First-principles data

At the r2SCAN+rVV10 level, MgIn4SnSe8 [R3m] shows an average Bader volume of Mg of 7.2 Å³, an average Bader volume of In of 18.5 Å³, an average Bader volume of Sn of 21.0 Å³ and an average Bader volume of Se of 34.3 Å³. At the r2SCAN+rVV10 shifted to the HSE06 gap level, Pb5I2F8 [R3m] shows a refractive index perpendicular to the c axis at 589 nm of 2.16 and a refractive index along the c axis at 589 nm of 2.27. At the r2SCAN level, Pd6AuAl [P4/mmm] shows an ε″ (interband, 0.5 eV) of 84, an ε″ (interband, 0.75 eV) of 44, an ε″ (interband, 1 eV) of 33, an ε″ (interband, 1.25 eV) of 25, an ε″ (interband, 1.5 eV) of 22 and an ε″ (interband, 2 eV) of 17. According to r2SCAN, Sr2AgWO6 [C2/m] has an E_form of -2.35 eV/atom.